the reaction C2H4* → CH2CH* + H* on Ru(10-11) by harmonic transition-state theory on rev-vdW-DF2 (remark: this method missed its lab check on barriers) → log10 of the forward rate constant in s⁻¹ (200 °C) 10.5, log10 of the forward rate constant in s⁻¹ (300 °C) 10.9, log10 of the forward rate constant in s⁻¹ (400 °C) 11.2, log10 of the backward rate constant in s⁻¹ (300 °C, per site at unit coverages) 7.4, log10 of the reaction probability per collision from the gas (300 °C) 0.0
α-cristobalite SiO2(101) surface with 4.9 single silanol groups per nm², O atom (in C4H9Cl2HfO; bonded to C and Hf; accepting an H bond from O) of the adsorbed product of the step O-HfCl3* + tBuOH → O-HfCl2(OtBu)* + HCl (earlier: HfCl4 binds at O-H and loses Cl as HCl), θ = 0.61 nm⁻² by r²SCAN ΔSCF on r²SCAN+rVV10 geometries (remark: its lab check passed, but had no case like this; the product may have lower forms) → core-level O 1s binding energy (from the vacuum level of the adsorbate-free surface, calibrated to one measured line) 536.91 eV, core-level O 1s binding-energy shift (relative to the substrate's own line) -1.07 eV, initial-state part of the O 1s shift (relative to the substrate's own line) -0.21 eV, final-state (screening) part of the O 1s shift (relative to the substrate's own line) -0.86 eV
reaction Ni(acac)2(g) + 5 AlH3(N(CH3)3)(g) → NiAl3(s) + 2 AlH2(acac)(g) + 5 N(CH3)3(g) + 11/2 H2(g), acac: acetylacetonate by r²SCAN+rVV10//rev-vdW-DF2 (remark: this method missed its lab check, putting depositions too far uphill) → electronic reaction energy -4.03 eV, reaction free energy with each gas at 1 bar (200 °C) -8.24 eV, reaction free energy with each gas at 1 bar (300 °C) -9.05 eV, reaction free energy with each gas at 1 bar (400 °C) -9.86 eV
atomic H adsorbed on Mo(110) precovered with 4.5 N(CH3)2 per nm², 1.12 nm² cell by rev-vdW-DF2 → net Bader charge on the adsorbate -0.44 e, work function change on adsorption -0.01 eV, highest harmonic wavenumber of the adsorbate 1279 cm-1
Si3N4 on polar-face GaN, Si atom (bonded to 1 H at 1.48 Å and 3 N at 1.75 to 1.80 Å; 1.0 Å into the amorphous Si3N4 from the interface at the N face (000-1) of GaN) in a stack by HSE06 hybrid DFT (remark: one small model of the interface) → intrinsic-atomic-orbital (IAO) charge of Si (ground state) 1.28 e
amorphous InGaZnO4 of low density (5.53 g/cm³), O atom (neighbours Ga at 1.87 Å (which has 5 O), In at 2.06 Å (5 O), In at 2.22 Å (5 O); 2.8 Å from the defect) at an O vacancy holding two H (charge 0; as two H on metals; the missing O was bonded to 1 In and 2 Ga; nearest metals Ga at 1.6 Å, In at 2.2 Å, Ga at 2.5 Å, Zn at 2.9 Å and Ga at 3.6 Å) by HSE06 ΔSCF on r²SCAN geometries (remark: not checked against measurements; a learned potential made the glass) → core-level O 1s binding-energy shift (relative to its element's mean in the defect-free film) -0.44 eV
cyclo[CCCH2CH2CCCH2CH]_ad + O_ad → cyclo[CCCH2CHCCCHCH2]_ad + OH_ad on the (211) surface of Ir by RPBE//rev-vdW-DF2 (remark: not checked against measurements) → reaction energy (each species adsorbed separately) 0.18 eV
Cu (Fm-3m), [111] compression with full transverse and shear relaxation by r2SCAN meta-GGA (remark: not checked against measurements; in r2SCAN an instability sets in before the peak) → ideal compressive strength (first peak of the true stress) 30.0 GPa, engineering compressive strain at the peak stress 16 %, ratio of the ideal strength to the Young's modulus 0.129
wurtzite AlN with Sr on 25% of the cation sites and Zr on 25% of the cation sites, stress-free, one quasi-random Al24Sr12Zr12N48 cell by DFT (PBEsol) (remark: not checked against measurements) → lattice constant a 3.467 Å, lattice constant c 5.237 Å
YAl3N4 (Cm), W replacing Al, alloy with ordered site occupancy, 2a crystallographic site with 4 adjacent nitrogen atoms, 1.96 Å away on average by r²SCAN with HSE06 band edges (remark: spin-orbit coupling matters here, and is left out; less sure for a partly filled d or f shell; the host's gap may be too narrow) → transition level above valence band (+2/+1) 2.63 eV, transition level below conduction band (+2/+1) 1.08 eV
gaseous SnH2(OMe), name: dihydrido(methoxo)tin by ωB97M-V//ωB97X-D3(BJ) → Sn 5p share of the orbital emptied by vertical ionization 53 %, Sn 5s share of the orbital emptied by vertical ionization 15 %, H 1s share of the orbital emptied by vertical ionization 14 %, O 2p share of the orbital emptied by vertical ionization 13 %, share of the orbital emptied by vertical ionization that lies outside the free atoms' occupied shells 4 %, root-mean-square radius of the orbital emptied by vertical ionization 1.8 Å
rutile TiO2 with 2 Sc_Ti and 1 V_O per 8-f.u. cell, -2% biaxially strained (110) film, most stable arrangement identified, orthorhombic Imm2, axes as in ideal rutile, taking a ≤ b by r²SCAN+rVV10 (remark: not checked against measurements; for one orientation of the dopants) → lattice constant a 4.646 Å, lattice constant b 4.646 Å, lattice constant c 2.995 Å, volume per formula unit 32.16 Å³, largest deviation of a cell angle from 90° 5.8 degrees
a-Al2O3 with 7.2 OH groups per nm² after chemisorption of Ru(PhEt)(Et-chd) at a surface O-H site to form O-Ru(PhEt)(Et-chd·H)*, reaction Ru(PhEt)(Et-chd·H)* + H2 → RuH(PhEt)(Et-chd·H)* + H* (with that H on an atom that held the fragment), surface cell area 1.11 nm² by r²SCAN+rVV10 (remark: not checked against measurements; a product has no bond to the surface, and might desorb; one patch of a glass that a learned potential made; other bonds change too; the reference surface relaxed to a lower form; the slab has a lower form; the surface rearranged as it relaxed) → reaction energy (from the separated reactants to the adsorbed products) -1.13 eV
initially clean a-HfO2 with substitutional S_O at an areal density of 2.5 nm⁻², 1.20 nm² supercell by HSE06//r²SCAN+rVV10 (remark: a rebuilt layer, which a real surface needn't reach; one patch of a glass that a learned potential made) → highest occupied level of the slab's upper half (relative to vacuum) -7.05 eV, lowest unoccupied level of the slab's upper half (relative to vacuum) -2.74 eV
dissociation of adsorbed SiBr3N(CH3)2 into SiBr2N(CH3)2* and Br* on Si-terminated TaSi2(10-12) by r²SCAN+rVV10//rev-vdW-DF2 (remark: the same calculation in rev-vdW-DF2 missed its lab check) → activation barrier from the adsorbed reactant 0.55 eV, energy of the transition state relative to the gas-phase reactant -0.26 eV
gaseous ZnMe(CF3), name: methyl(trifluoromethyl)zinc by ωB97M-V without VV10//ωB97X-D3(BJ) (remark: not checked against measurements) → mean static electronic polarizability 7.88 Å³
Al3Sc (Pm-3m), self-supporting film (orientation (111), thickness 0.94 nm), 4 monolayers by PBEsol on rescaled r²SCAN geometries (remark: not checked against measurements) → excess energy over the bulk crystal (0 K) 0.319 eV/atom, excess energy per nominal surface area (0 K) 1.42 J/m²
CCN adsorbed on Si-terminated tetragonal MoSi2(112) by rev-vdW-DF2 (remark: this method missed its lab check) → formation energy (against CH4(g), NH3(g) and H2(g)) 3.55 eV
amorphous oxide with a metal composition of In:Ga:Zn = 5:1:6, O atom (bonded to 1 In and 3 Zn at 1.94 to 2.19 Å), sample 2, generated by quenching, no defect introduced by HSE06 on r²SCAN geometries (remark: such values missed their lab check; a learned potential made the glass) → quadrupole coupling C_Q of ¹⁷O -1.55 MHz
β-Si3N4(0001) with 6.0 OH and 6.0 NH per nm², etch step (*N)2(*NH)Si(OH) + HF(g) + NH3(g) → (*N)(*NH)SiF(OH) + *NH + NH3(g) (HF breaking the Si-N back bond (to *N), with NH3 as the proton's relay), 1.50 nm² cell by r²SCAN+rVV10 (remark: the saddle covers only a later part of the step; the surface is metastable, as it has a lower form) → Si-F distance at the transition state (a bond that the reaction forms) 2.20 Å, N-H distance at the transition state (a bond that the reaction forms, shorter of two) 1.01 Å, N-H distance at the transition state (a bond that the reaction forms, longer of two) 1.13 Å, F-H distance at the transition state (a bond that the reaction breaks) 4.09 Å, N-H distance at the transition state (a bond that the reaction breaks) 1.61 Å, Si-N distance at the transition state (a bond that the reaction breaks) 1.94 Å
cubic rocksalt (B1) GaN with 41.7% scandium substitution on the cation sublattice, 0 GPa, Ga28Sc20N48 quasirandom supercell, single configuration by DFT (PBEsol) (remark: the same calculation in r2SCAN+rVV10 missed its lab check) → energy relative to the wurtzite phase 179.4 meV per formula unit
acid attack by aqueous H3O⁺ on the silicon nitride model cluster Si(NH2)3-N(SiH3)2 with hydrolysis of its Si–N bond, explicit solvation by 3 further H2O, 1 mol dm⁻³ etchant, by an associative mechanism by PBE0-D3(BJ)/SMD//B3LYP-D4 (remark: this method missed its lab check) → Gibbs energy of the reactant complex relative to the separated reactants (25 °C) -26.7 kJ/mol, Gibbs energy of the first transition state relative to the separated reactants (Si-O forms, 25 °C) -3.9 kJ/mol, Gibbs energy of the first intermediate relative to the separated reactants (adduct, 25 °C) -22.3 kJ/mol, Gibbs energy of the second transition state relative to the separated reactants (3 H transfers, 25 °C) -5.7 kJ/mol, Gibbs energy of the second intermediate relative to the separated reactants (adduct, 25 °C) -78.2 kJ/mol, Gibbs energy of the third transition state relative to the separated reactants (Si-O forms and 2 H transfers, 25 °C) -13.8 kJ/mol
pristine NiSi(010) in the Pnma setting with b as the smallest lattice parameter, O atom (bonded to C, and to Si of the surface) of intact adsorbed EtCOOH, θ = 0.89 nm⁻² by PBEsol ΔSCF on r²SCAN+rVV10 geometries (remark: not checked against measurements; the thin slab distorts; the surface is metastable, as it has a lower form; at best metastable, as a reacted form is lower; a bond of the surface opens) → core-level O 1s binding-energy shift (relative to O bonded to C in gaseous EtCOOH, after adding the adsorbate-free surface's work function) -1.91 eV
cleavage of the Mo–O bond by HF in water for the MoO2(OH)-OMoO2OH cluster model of MoO3, plus 3 explicit H2O, etchant conc. 1 M, route beginning with attachment of the incoming group to the metal by LC-ωPBE-D3(BJ)/SMD//B3LYP-D4 (remark: this method missed its lab check; includes the metal's uptake of water; the metal may hold too few waters; forms with a further bridge, which can be much lower, were left out) → Gibbs energy of the reactant complex relative to the separated reactants (25 °C) 20.2 kJ/mol, Gibbs energy of the first transition state relative to the separated reactants (Mo-F forms and H transfer, 25 °C) 28.2 kJ/mol, Gibbs energy of the intermediate relative to the separated reactants (with the bond whole and a new group other than water on the metal, 25 °C) -23.1 kJ/mol, Gibbs energy of the second transition state relative to the separated reactants (Mo-O breaks, 25 °C) 38.4 kJ/mol, Gibbs energy of the product complex relative to the separated reactants (25 °C) 19.6 kJ/mol